Compound & Space group & Case & Theory & Remark & Result \\
\hline
amorphous In-Zn oxide (In:Zn = 5:1) & - & Zn atom (neighbours O at 1.92, 1.96 and 1.99 Å; H at 1.77 Å; nearest metal Zn at 2.80 Å; 1.77 Å from the defect) at an O vacancy holding one H (charge +1; as H on metal; the missing O was bonded to 1 In and 2 Zn; nearest metals Zn at 1.8 Å, Zn at 1.9 Å, In at 2.0 Å, In at 3.2 Å and In at 3.7 Å) & HSE06 on r²SCAN geometries & such values missed their lab check; a learned potential made the glass & zinc-67 quadrupolar coupling C_Q -20.4 MHz; asymmetry parameter of the nuclear quadrupole interaction 0.73 \\
non-crystalline In-Ga oxide of metal composition In:Ga = 1:5 & - & O atom (bonded to 1 In and 2 Ga; to 1 In and 3 Ga without the defect; 3.29 Å from the defect) at an O vacancy (charge 0; the missing O was bonded to 3 Ga; nearest metals Ga at 1.9 Å, Ga at 2.2 Å, Ga at 2.4 Å, Ga at 2.6 Å and Ga at 3.9 Å) & r²SCAN & not checked against measurements; a learned potential made the glass; with the core hole its sign may differ & initial-state ΔBE(O 1s) vs. the O mean in the defect-free film -0.30 eV; initial-state chemical shift of the O 1s XPS binding energy from the same atom's defect-free value -0.42 eV \\
zinc-blende CdTe & F-43m & Os on Cd's site, net spin 2 μB at charge 0 and 3 μB at charge -1 & HISS & the spin is unsure; a lower electronic state was found; such values missed their lab check & FWHM at 0 K of the luminescence from electron capture by a centre of charge 0 0.12 eV; 0 K emission peak width (FWHM) for capture of a VBM hole by the -1 charge state 0.11 eV \\
monoclinic HfO$_{2}$ & P2$_{1}$/c & pair made of an interstitial hydrogen atom and a substitutional lanthanum impurity at the hafnium site, global-minimum configuration found for each charge state & DD-r²SCAN & not checked against measurements & lowest principal value of the elastic dipole tensor for q = -2, E$_{F}$ = E$_{VBM}$ (positive = expansive) 17.6 eV; middle principal elastic dipole moment at charge -2, Fermi level at VBM (sign convention: positive expands the crystal) 19.8 eV; maximum principal elastic dipole, charge -2, E$_{F}$ − E$_{VBM}$ = 0 (positive for expansion) 29.1 eV \\
Cu substituted for Co in the [1$\bar{1}$0]-tilt Σ9 (221) symmetric grain boundary of fluorite CoSi$_{2}$ & - & preferred segregation site, areal solute density 1/1.27 nm⁻² & r²SCAN & - & distance between the copper solute and its closest silicon neighbor 2.22 angstrom; distance between the copper solute and its closest cobalt neighbor 2.72 angstrom; Bader charge on the Cu solute atom -0.82 e; Voronoi volume of the Cu solute 11.9 Å³ \\
α-Al$_{2}$O$_{3}$ with a hydroxylated (0001) facet carrying terminal OH at 5.1 nm⁻² and bridged OH at 5.1 nm⁻² & - & Si atom (in ClH2Si; bonded to 2 H and Cl, and to O of the surface) of reacted SiH2Cl2 (split into ClH3OSi (with OH from the slab, with no bond to the surface) and Cl (on Al)), surface concentration Γ = 0.73 nm⁻² & PBEsol ΔSCF on r²SCAN+rVV10 geometries & not checked against measurements; other products may be lower & ΔBE(Si 2p3/2) vs. Si bonded to 2 H and 2 Cl in SiH$_{2}$Cl$_{2}$(g) -1.47 eV \\
non-crystalline Ga-Zn oxide of metal composition Ga:Zn = 2:1 & - & O atom (bonded to 2 Ga and 1 Zn; 3.81 Å from the defect) at interstitial H (charge -1; as a hydroxyl; nearest metals Ga at 2.4 Å, Zn at 2.5 Å, Ga at 2.7 Å, Zn at 2.8 Å and Ga at 2.9 Å) & HSE06 on r²SCAN geometries & such values missed their lab check; a learned potential made the glass; metals trap two of the electrons; includes a lasting rearrangement of the glass & ¹⁷O quadrupolar coupling constant C_Q 4.93 MHz \\
amorphous InGaZnO4 & - & reaction In-O + HF → In-F + H-O of one molecule with one In-O bond, at one 2.13 Å bond picked as typical, with the attacked In bonded to 6 O, and the leaving O to 1 Ga and 2 In at angles of 98° and 136° to the bond & PBE0-D3(BJ) on r²SCAN+rVV10 geometries & a learned potential made the glass; the molecule falls apart with no barrier; the attacked bond doesn't fully break & theoretical Γ-point electronic gap of the cell in the reaction's final state 3.33 eV \\